Computed values

Crystal	System	Theory	Remark	¹⁷O quadrupole coupling C_Q (eQV_zz/h) [MHz]	Asymmetry parameter η of the electric field gradient tensor
amorphous InGaZnO4 (cooled at 270 K/ps)	O atom (bonded to 2 In and 2 Ga; 2.96 Å from the defect) at interstitial H (charge -1; as H on metal; nearest metals Ga at 1.7 Å, In at 2.0 Å, In at 2.7 Å, Ga at 3.1 Å and Ga at 3.1 Å)	r2SCAN	such values missed their lab check; a learned potential made the glass; usually not the lowest form at this charge	1.33	0.42